First-principles data

PBEsol+D3(BJ)-ATM predicts that Rb4TeSe [P4/mmm] has a min. optical phonon freq. at Γ (imag. as negative) of 51.80 cm⁻¹.
PET-MAD-S 1.6 (machine-learned potential) gives CuLuSe2 [P3m1] (on the lattice of CuGaSe2) a min. optical phonon freq. at Γ (imag. as negative) of 50.41 cm⁻¹.
PET-MAD-S 1.6 (machine-learned potential) predicts that LiScSeTe [P3m1] has a min. optical phonon freq. at Γ (imag. as negative) of 93.56 cm⁻¹, an average lattice thermal conductivity at 300 K of 6.293 W/(m·K), a lattice thermal conductivity perpendicular to the c axis at 300 K of 7.831 W/(m·K), a κ$_{L}$ along the c axis at 300 K of 3.217 W/(m·K) and a direction-averaged lattice contribution to the thermal conductivity at 300 K with every element isotopically pure of 6.410 W/(m·K).
HSE06 hybrid DFT predicts that Ag$_{4}$Rh [I4/m] (uniaxial [001] strain of -2.4%) has a min. optical phonon freq. at Γ (imag. as negative) of 103.9 cm⁻¹.